Calculations on a sheet of Ga6TeSe3S2 with HSE06@PBE (remark: doubtful) yield an E_vac − E_CBM of 3.50 eV.